Computed values

compound, symmetry, theory, bulk modulus [GPa]
V₆CrOs₄Ru, "Imm2, no. 44", PBEsol, 298
Y₃AuZn₂, "P-3m1, no. 164", PBEsol, 76
Ba₂GeO₂S₂, "P2₁/m, no. 11", PBEsol, 45
SrPt2SnAs, P21/m, PET-OMAD-S (machine-learned potential), 97